Simulation summary

formula & space group & functional & volume after relaxation with a machine-learning interatomic potential instead of DFT [Å^3/atom] & MLIP formation energy (MLIP-relaxed structure, no DFT relaxation) [eV/atom] & MLP-predicted formation energy with respect to competing phases for a structure relaxed by the MLP only, without DFT [meV per atom] \\
\hline
Gd2ZrO5 & C2/c & a learned potential, on a structure that the potential relaxed and DFT didn't & 13.85 & -3.772 & 62 \\